DFT results

Calculations on the (111) face of lanthanum magnesium nitride (La₃MgN) (Pm3̄m) with r²SCAN (remark: perhaps lowered by a distortion) yield a γ_surf of 0.91 J m-2.

With r²SCAN+rVV10, we obtain for the (0001) face of ordered In₀.₅Al₀.₅O (R3̄m) a γ_surf of 0.79 J m-2.

Calculations on the (101̄) face of Na₂SrMnV₂O₈ (P2₁/c) with r²SCAN+U yield a γ_surf of 0.77 J m-2.

With r²SCAN, we obtain for the (101) face of lead zirconium oxide (PbZrO₄) (I4₁/a) a γ_surf of 1.08 J m-2.

Calculations on the (101̄2) face of hafnium germanide (Hf₅Ge₃) (P6₃/mcm) with r²SCAN yield a γ_surf of 1.86 J m-2.

With r²SCAN, we obtain for the (0001) face of indium molybdenum sulfide (InMoS₂) (P6̄m2) a γ_surf of 0.18 J m-2.

Calculations on the (041) face of intermetallic Fe₅CoGa₂ (Pbam) with r²SCAN yield a γ_surf of 1.92 J m-2.

Calculations on the (010) face of NiSiO₃ (C2/c) with r²SCAN yield a γ_surf of 1.20 J m-2.

With r²SCAN+rVV10, we obtain for the (0001) surface of HfTe (R-3m) a γ_surf of 0.18 J m-2.

Calculations on the (110) face of vanadium germanide (V₅Ge₃) (I4/mcm) with r²SCAN+rVV10 yield a γ_surf of 2.29 J m-2.

With r²SCAN+rVV10, we obtain for the (001) face of barium iron oxide (Ba₃Fe₂O₆) (I4/mmm) a γ_surf of 0.58 J m-2.

With r²SCAN+rVV10, we obtain for the (001) face of silver bismuth telluride (Ag₃BiTe₄) (P2/m) a γ_surf of 0.30 J m-2.

Calculations on the (31̄2̄1) face of Chevrel-phase Mo₃S₄ with r²SCAN yield a γ_surf of 0.55 J m-2.

Calculations on the (100) face of L21 Cu₂HfAl with r²SCAN yield a γ_surf of 2.10 J m-2.

Calculations on the (211) surface of LiSc3Pt4 (Im-3m) with r²SCAN+rVV10 yield a γ_surf of 1.62 J m-2.

With r²SCAN, we obtain for the (110) surface of Sc16Co24Ir7Pd (C2/m) a γ_surf of 2.18 J m-2.

Calculations on the (112) face of actinium germanide (AcGe₂) (I4₁/amd) with r²SCAN yield a γ_surf of 0.64 J m-2.

With r²SCAN+rVV10, we obtain for the (112̄0) face of tantalum chromium silicide (Ta₂Cr₃Si) (P6₃/mmc) (no spin) a γ_surf of 3.60 J m-2.

Calculations on the (11-20) surface of UV2O6 (P-31m) with r²SCAN yield a γ_surf of 1.16 J m-2.

Calculations on the (321) face of intermetallic Th₂Tl (I4/mcm) with r²SCAN yield a γ_surf of 1.17 J m-2.

Calculations on the (021) face of intermetallic La₈Ir₂₄AuGa₁₅ (Cmm2) with r²SCAN yield a γ_surf of 1.70 J m-2.

With r²SCAN, we obtain for the (100) surface of Ag2HgSiSe2S2 (C2) a γ_surf of 0.26 J m-2.

With r²SCAN, we obtain for the (105) face of ordered RhIn₀.₂Ga₀.₈ (P4/mmm) a γ_surf of 1.38 J m-2.

With r²SCAN, we obtain for the (0001) face of KNbTeO₆ (P3̄1c) (remark: may be polar) a γ_surf of 0.79 J m-2.